With SCAN, we obtain for the sodium barium strontium antimonide Na2BaSrSb2 (P-4m2) a formation energy from the elements of -0.90 eV atom⁻¹.
Calculations on BaSrPb4As4 (P2/m) with r2SCAN+rVV10 yield a formation energy from the elements of -0.70 eV atom⁻¹.
With mBEEF, we obtain for the magnesium cobalt antimonide MgCoSb (F-43m) a formation energy from the elements of -0.20 eV atom⁻¹.
Calculations on Pb2BiInS5 (Cmc21) with HSE06 yield a formation energy from the elements of -0.53 eV atom⁻¹.